When a bismuth dopant on a tungsten site (Bi_{W}) in WVS2Se2 (space group P3m1, No. 156) (on 1 of 4 sublattice sites) is calculated with PBE+D3(BJ), the N(E) within ~0.4 eV of E_F is 0.504 states/eV per atom, the spin polarisation of the electronic states near the Fermi level is -16.69 %, the net magnetic moment of the simulation cell (spin only) is 2.546 μ_B and the highest spin moment of any atom is 0.620 μ_B.
When a bismuth dopant on an antimony site (Bi_{Sb}) in aurostibite (AuSb2) (on 1 of 16 sublattice sites) is calculated with PBEsol, the N(E) within ~0.4 eV of E_F is 0.407 states/eV per atom.
We ran LDA on a neutral missing silicon atom (v_{Si}) in ordered Si0.5Ge0.5 (space group Imm2, No. 44) (supercell size: 32 atoms) and found that its computed gap between the highest occupied and lowest unoccupied levels is 0.000 eV.
When a (010)-oriented surface of Hg2ZnTe3 (space group Imm2, No. 44) (6.9 Å thick film) is calculated with HSE06, the E_vac − E_CBM is 3.76 eV.
When an arsenic dopant on a sulfur site (As_{S}) in a sheet of SnS2 (on 1 of 24 sublattice sites) is calculated with PBE (remark: doubtful), the substitutional energy is 2.07 eV.
When a 2D sheet of HfZrN2Cl2 (space group R3m, No. 160) (2L) is calculated with PBE+D3(BJ), the computed minimum vertical band gap is 2.282 eV.
We ran MACE-MPA-0 (machine-learned potential) on ordered Si0.5Ge2.5N4 (space group I-4, No. 82) and found that its bulk elastic modulus is 187 GPa.
We ran PBEsol+D3(BJ) on a sheet of In2TeSe (space group R3m) (1 layer) (remark: doubtful: it includes the strain energy of another functional's geometry) and found that its formation energy per atom is -0.18 eV/atom.
When a selenium dopant on an arsenic site (Se_{As}) (next to 2 Al and 2 In) in InGaAlAs3 (space group Imm2, No. 44) (16.7% Se-doped) is calculated with r2SCAN, the lattice constant a is 4.122 Å, the cell length b is 4.147 Å, the c is 17.76 Å, the average bond length at the dopant site (4 nearest neighbors) is 2.646 Å and the relative change in volume per atom is 2.906 %.
We ran PET-OMAD-S (machine-learned potential) on ZrGeSi4N8 (space group C2/m, No. 12) and found that its Hill shear modulus is 174.6 GPa, its Hill Young's modulus E_H is 426.7 GPa and its highest Γ-point phonon frequency of the simulation cell is 910.7 cm⁻¹.
We ran PBEsol on BaSrZrGeO6 (space group F-43m, No. 216) and found that its computed largest energy gap near the Fermi level is 4.168 eV and its computed gap between the highest occupied and lowest unoccupied levels is 4.168 eV.
When a neutral missing selenium atom (v_{Se}) (site 1 of 6) in a sheet of BiSb3Se6 (20-atom host supercell, chemical potentials taken from the elemental phases) is calculated with r2SCAN (remark: doubtful: it includes the strain energy of another functional's geometry), the defect formation enthalpy ΔH_f is 1.61 eV.
When ZrSSe (space group P3m1, No. 156) is calculated with PBE+D3(BJ), the mean atomic volume is 23.1 Å³/atom.
We ran PBE on Ga substituting for Cd in CdZnTe2 (space group R3m) (1 in 7) and found that its lattice constant a is 4.503 Å, its c is 22.38 Å, its average bond length at the dopant site (4 nearest neighbors) is 2.755 Å and its relative change in volume per atom is -0.107 %.
When Au6Cu (space group R-3m) is calculated with PET-MAD-S 1.6 (machine-learned potential) (remark: without LO-TO splitting), the highest Γ-point phonon frequency is 203 cm⁻¹.
We ran PBE on Al5PAs3Sb (space group Cm, No. 8) and found that its lattice constant a is 7.084 Å, its cell length b is 4.090 Å and its c is 16.90 Å.
We ran PET-OMat-S (machine-learned potential) on La2Ni3PdZn3Ge3 (space group P3m1) and found that its formation energy per atom is -0.48 eV/atom.
We ran SevenNet-0 (machine-learned potential) on ScGaO3 (space group R-3, No. 148) and found that its mean atomic volume is 11.0 Å³/atom.
Measurements on Ta (bcc, Im-3m) find a mean surface energy of 2.9 J/m² (value for 0 K). We ran EAM (force field) on a (110)-oriented surface of bcc Ta (7.0 Å thick film) and found that its γ_surf is 1.76 J m⁻².
When a (11-20)-oriented surface of ordered CdS0.5Te0.5 (space group R3m, No. 160) (6.7 Å thick film) is calculated with rSCAN (remark: doubtful: it includes the strain energy of another functional's geometry), the γ_surf is 0.30 J m⁻².
When Sc2TaNbO8 (space group I-4, No. 82) is calculated with PBE (remark: doubtful: the cell and its end members may not have kept one structure), the mixing energy relative to ScTaO4 and ScNbO4 in the I41/a structure is 0.268 meV/atom.
When MgPb2Br6 (space group P-31m) is calculated with PBEsol, the static relative permittivity is 16.1.
When NiFe (space group Cmmm, No. 65) is calculated with PET-OMat-S (machine-learned potential), the formation energy per atom is -0.03 eV/atom.
When Al4SbPAs2 (space group Pm, No. 6) is calculated with PBE+D3, the mean atomic volume is 24.3 Å³/atom.